- Ba4CaU3O12 in C2/m: r²SCAN+U net spin moment (with spin-orbit coupling) 3.76 μB per formula unit
- Ba₇BiS₅ in Cmcm: r²SCAN+rVV10 net spin moment (with spin-orbit coupling) 0.94 μB per formula unit
- Y5Sb3 in Pnma: r²SCAN+rVV10 net spin moment (with spin-orbit coupling) 0.81 μB per formula unit
- Ba8PtO2 in C2/m: r²SCAN+rVV10 net spin moment (with spin-orbit coupling) 0.41 μB per formula unit